Simulation summary

wurtzite GaN (space group P63mc), vacancy of Ga next to a vacancy of N, charge -2, atom: Ga with 4 N at 1.86 to 1.99 Å, 3.1 Å from the defect by r2SCAN (remark: the vacancy's electrons may be shared out unevenly) -> ground-state Bader charge of Ga 1.61 e, change in Ga Bader charge relative to the perfect crystal 0.00 e
zinc blende GaAs, substitutional silicon on the gallium site complexed with an arsenic monovacancy, charge state 0 by r2SCAN (remark: the vacancy's electrons may be shared out unevenly) -> q_Bader(Ga) averaged over 3 atoms 4.2 Å from the defect center 0.66 e, Bader charge of one As atom 5.0 Å from the defect center -0.66 e, Bader charge of one Ga atom 5.1 Å from the defect center 0.65 e, Bader charge of one Ga atom 5.8 Å from the defect center 0.65 e
InGaZnO4 (space group P2/m, No. 10), substitutional selenium on the oxygen site, row arrangement of Ga and Zn, net charge 0, at the O position 1.94 Å from 1 Ga and 2.21 to 2.23 Å from 3 In by r2SCAN -> Bader charge of one Ga atom 2.3 Å from the defect center 1.80 e, q_Bader(In) averaged over 3 atoms 2.5 Å from the defect center 1.83 e, q_Bader(O) averaged over 3 atoms 3.0 Å from the defect center -1.30 e, q_Bader(O) averaged over 2 atoms 3.1 Å from the defect center -1.28 e, Bader charge of one O atom 3.2 Å from the defect center -1.30 e, q_Bader(O) averaged over 5 atoms 3.3 Å from the defect center -1.29 e
β-Ga2O3 (space group C2/m, No. 12), substitutional bismuth on the gallium site, charge +2, on the Ga site with 6 O at 1.94 to 2.07 Å, atom: Ga with 6 O at 1.90 to 2.16 Å, 3.2 Å from the defect by r2SCAN -> ground-state Bader charge of Ga 2.00 e, change in Ga Bader charge relative to the perfect crystal 0.00 e